Computed values

Q: What does r²SCAN give for Ir4Ni (#87)?
A: The elastic constant (C11) is 551 GPa, the elastic constant (C12) is 228 GPa, the elastic constant (C13) is 242 GPa, the elastic constant (C33) is 516 GPa, the elastic constant (C44) is 221 GPa and the elastic constant (C66) is 212 GPa.

Q: What does r2SCAN+rVV10 give for Br9C2Pr5 (#14)?
A: The electrons per atom (filled shells, Pr 5d) is 1.8, the electrons per atom (filled shells, C 2p) is 3.1, the band centre from the valence band top (filled shells, C 2p) is -2.94 eV, the electrons per atom (filled shells, Br 4p) is 5.4 and the band centre from the valence band top (filled shells, Br 4p) is -3.99 eV.

Task: estimate the r²SCAN result for CuO4Sr2 (#139).
Answer: states at the Fermi level 0.18 per eV per atom

Q: What does r2SCAN shifted to the HSE06 gap give for SrCm2O4 (#63)?
A: The refractive index at long wavelengths is 2.06, the electronic permittivity is 4.24, the refractive index at 589 nm is 2.11, the birefringence at long wavelengths is 0.095, the birefringence at 589 nm is 0.116 and the Abbe number is 26.

Task: estimate the r²SCAN result for AlCu2Zr2 (#65).
Answer: permittivity at 633 nm (ε1) -2.6 and permittivity at 633 nm (ε2) 18

Task: estimate the r²SCAN result for Y2TaRu3 (Cmmm).
Answer: bulk modulus 157 GPa

Task: estimate the r2SCAN+rVV10 result for AuBa7Bi2O2 (#139).
Answer: volume 34.1 Å³ per atom

Task: estimate the r²SCAN result for O5OsP (#15).
Answer: sizes of spin moments (with spin-orbit coupling, Os) 0.93 μB